gas-phase dissociative ionization e⁻ + TeMe(SH) → TeMe⁺ + SH + 2 e⁻ | ωB97M-V//ωB97X-D3(BJ) (remark: not checked against measurements) | thermochemical threshold at 0 K: 10.54 eV
self-trapped holes (a peroxide at charge +2) in amorphous InGaZnO4, on atoms within a few Å of an O site at the top of the valence band, originally bonded to Ga at 1.87 Å, Zn at 1.94 Å, Zn at 2.07 Å | HISS (remark: a learned potential made the glass; not checked against measurements, and a related check on crystals missed; a single hole may be bound too weakly; one site in one model) | charge-state transition level (2+/1+) under the CBM: 1.19 eV | donor ionization energy (1+/0): 2.69 eV | charge-state transition level (2+/1+) referenced to the VBM: 2.20 eV | charge-state transition level (1+/0) referenced to the VBM: 0.70 eV